Compound & Space group & Method & Result \\
\hline
orthorhombic AlScN$_{2}$ & Pna2$_{1}$ & r2SCAN with independent particles and HSE06's gap, at long wavelengths & long-wavelength birefringence in the independent-particle approximation 0.031; independent-particle refractive index in the long-wavelength limit 2.24 \\
orthorhombic AgPS & Pnma & r2SCAN with independent particles and HSE06's gap, at long wavelengths & long-wavelength birefringence in the independent-particle approximation 0.148; independent-particle refractive index in the long-wavelength limit 2.93 \\
orthorhombic Ga$_{2}$Ca$_{5}$As$_{6}$ & Pbam & r2SCAN with independent particles and HSE06's gap, at long wavelengths & long-wavelength birefringence in the independent-particle approximation 0.286; independent-particle refractive index in the long-wavelength limit 3.20 \\
Ca2CdP2 & Cmc21 & r2SCAN with independent particles and HSE06's gap, at long wavelengths & long-wavelength birefringence in the independent-particle approximation 0.080; independent-particle refractive index in the long-wavelength limit 2.87 \\
monoclinic WNiO$_{4}$ & P2/c & r2SCAN+U with independent particles and r2SCAN+U's gap, at long wavelengths & long-wavelength birefringence in the independent-particle approximation 0.139; independent-particle refractive index in the long-wavelength limit 2.38 \\
Y2O2Te & I4/mmm & r2SCAN with independent particles and HSE06's gap, at long wavelengths & long-wavelength birefringence in the independent-particle approximation 0.242; independent-particle refractive index in the long-wavelength limit 2.50 \\
garnet-type Sc$_{2}$Sr$_{3}$Ge$_{3}$O$_{12}$ & - & r2SCAN with independent particles and HSE06's gap, at long wavelengths & long-wavelength birefringence in the independent-particle approximation 0.000; independent-particle refractive index in the long-wavelength limit 1.82 \\
tetragonal VGdO$_{4}$ & I4$_{1}$/amd & r2SCAN+U with independent particles and r2SCAN+U's gap, at long wavelengths & long-wavelength birefringence in the independent-particle approximation 0.184; independent-particle refractive index in the long-wavelength limit 2.16 \\
tetragonal Fe$_{8}$CoZn$_{3}$O$_{16}$ & P-4m2 & r2SCAN+U with independent particles and r2SCAN+U's gap, at long wavelengths & long-wavelength birefringence in the independent-particle approximation 0.018; independent-particle refractive index in the long-wavelength limit 2.28 \\
GaAlN2 & Pmc21 & r2SCAN with independent particles and HSE06's gap, at long wavelengths & long-wavelength birefringence in the independent-particle approximation 0.031; independent-particle refractive index in the long-wavelength limit 2.10 \\
triclinic Nb$_{2}$Cu$_{3}$O$_{8}$ & P-1 & r2SCAN+U with independent particles and r2SCAN+U's gap, at long wavelengths & long-wavelength birefringence in the independent-particle approximation 0.244; independent-particle refractive index in the long-wavelength limit 2.35 \\
cubic Mg$_{3}$SbN & Pm-3m & an independent-particle absorption spectrum (r2SCAN+rVV10, shifted to G0W0's gap) & long-wavelength birefringence in the independent-particle approximation 0.000; difference in optical absorption threshold between polarizations 0.00 eV; independent-particle refractive index in the long-wavelength limit 3.08; ε$_{∞}$ (IPA) 9.51; computed absorption onset relative to the band gap 0.11 eV \\